Simulation summary

HSE06 hybrid DFT run on diamond cubic silicon, point defect Mo(Si), most favourable atomic arrangement for each defect charge (remark: a charge isn't stable at this strain) finished: transition level above the valence band top at -2% biaxial strain in the (001) plane in the most favourable orientation (0/-1) = 0.921 eV, transition level above the valence band top at +2% biaxial strain in the (001) plane in the most favourable orientation (0/-1) = 0.912 eV, transition level above the valence band top at +1% strain under uniaxial stress along [110] in the most favourable orientation (0/-1) = 1.056 eV